Simulation summary

a mean-field microkinetic model on rev-vdW-DF2 (worse than guessing on published processes) run on thermal ALD of CoSi on Co/Si-terminated CoSi(100) using Co(acac)2 followed by SiH3CH3, doses: 10 Pa for 2 s then 100 Pa for 10 s, with 5 s purges, acac: acetylacetonate (remark: this model missed its lab check; growth from the precursor alone may be false; the model has no sink for the precursor's carbon, so any that stays limits growth; self-limited growth, off the film's composition, with solid C favoured) finished: net Co growth per cycle (400 °C) = 0.15 atoms/nm², net Si growth per cycle (400 °C) = 0.31 atoms/nm²
a mean-field microkinetic model on RPBE//rev-vdW-DF2 (worse than guessing on published processes) run on Co(tmeda)Cl2/SiH4 thermal ALD of CoSi2 on Si-terminated CoSi2(111), doses: 10 Pa for 2 s then 100 Pa for 10 s, with 5 s purges, tmeda: tetramethylethylenediamine (remark: this model missed its lab check; growth from the precursor alone may be false; the precursor already loosens a ligand as it lands; the model has no sink for the precursor's carbon, so any that stays limits growth; some by-products' volatility is assumed; saturation is unsure, as dense layers rebuild the surface; no growth of CoSi2; that may be false, as this functional puts deposition too far uphill) finished: net Co growth per cycle (200 °C) = 0.00 atoms/nm², net Si growth per cycle (200 °C) = 0.00 atoms/nm², net Co growth per cycle (300 °C) = 0.00 atoms/nm², net Si growth per cycle (300 °C) = 0.00 atoms/nm², net Co growth per cycle (400 °C) = 0.00 atoms/nm², net Si growth per cycle (400 °C) = 0.0063 atoms/nm²